First-principles data

formula; system; functional; remark; result
the gas-phase reaction Hf(CF3)(OMe)3 → Hf(OMe)3 + CF3; -; CCSD(T)//PBE0-D3(BJ); not checked against measurements; bond dissociation enthalpy at 298 K 334.3 kJ/mol
hydroxylated m-ZrO2(-111) with 4.5 bridging OH/nm²; tricarbonyl(trimethylenemethane)ruthenium adsorbed, supercell area of 1.33 nm²; r2SCAN+rVV10; -; "change in the cell's dipole moment on adsorption (positive if its positive end points outward) 0.19 e Å; zero-point correction to the adsorption energy 0.02 eV; harmonic entropy of adsorption (250 °C, 1 bar) -181 J/(mol K)"
interstitial Al in fluorinated silica glass (SiOF) containing 7% F; total charge +1, EF halfway between the band edges, sample mean over cells with the metal at each cell's lowest-energy site; HSE06 on r2SCAN geometries; "not checked against measurements; the glass is a bond-switching model"; solution energy (against a free Al atom) -2.31 eV
monolayer HfS2 on a polar monolayer of CuInP2S6; √3×√3 on 1×1 cells, rotated by 30°, the polar layer strained to fit, the polar layer's dipole towards HfS2, which lies on its side with the Cu; HSE06 on r2SCAN+rVV10 geometries; not checked against measurements; calculated band gap 1.63 eV
clean (2×1)-reconstructed Si0.75Ge0.25(001) under −1.0% epitaxial strain, matched to Si; reaction AsH3(g) → AsH2* + H* (dissociative adsorption) at the two atoms of one dimer (bare Ge and bare Ge), surface supercell of 2.36 nm²; transition-state theory on rev-vdW-DF2//r2SCAN+rVV10; "r2SCAN+rVV10 missed its lab check on barriers; one random arrangement of the alloy"; "log10 of the rate of crossing the barrier in s⁻¹ (from the gas at 1 Torr, per free site, 400 °C) 1.6; log10 of the rate of crossing the barrier in s⁻¹ (from the gas at 1 Torr, per free site, 600 °C) 1.8; log10 of the rate of crossing the barrier in s⁻¹ (from the gas at 1 Torr, per free site, 800 °C) 2.0; log10 of the rate of crossing the barrier in s⁻¹ (from the gas at 1 Torr, per free site, 1000 °C) 2.2"
SO2 on an a-SiO2 surface with an OH density of 4.1 nm⁻²; molecular adsorbate, areal density 0.69 nm⁻²; rev-vdW-DF2//r2SCAN+rVV10; "the same calculation in r2SCAN+rVV10 missed its lab check; one small patch, and a learned potential made the glass; the surface is metastable, as it has a lower form; at best metastable, as a reacted form is lower in r2SCAN+rVV10"; adsorption energy (negative if bound) -0.56 eV
surface-hydroxylated anatase TiO2(001) (4.7 OH_t/nm²); "surface O atom (bonded to H and Ti, and to Zn of the adsorbate; donating an H bond to O; 0.1 Å below the adsorbate-free surface's top heavy atom) beside the adsorbed product of the step O-H* + ZnEt2 → O-ZnEt* + C2H6, 0.78 nm⁻² coverage"; r2SCAN ΔSCF on r2SCAN+rVV10 geometries; "its lab check passed, but had no case like this; the real surface's full reconstruction is left out; the product may have lower forms"; "core-level O 1s binding energy (from the vacuum level of the adsorbate-free surface, calibrated to one measured line) 536.58 eV; core-level O 1s binding-energy shift (relative to the substrate's own line) 0.93 eV; initial-state part of the O 1s shift (relative to the substrate's own line) 0.03 eV; final-state (screening) part of the O 1s shift (relative to the substrate's own line) 0.90 eV"
GaEt3 adsorbed on Si(100)-(2×1), with one Cl on each dimer atom; coverage 0.85 per nm², reacted: split into GaC4H10Cl (with Cl from the surface, unbound) and C2H5 (on Si), 1 Ga-C bond opened; HSE06-D3//r2SCAN+rVV10; "not checked against measurements; other products may be lower"; reactive adsorption energy from the gas (negative if exothermic) -1.43 eV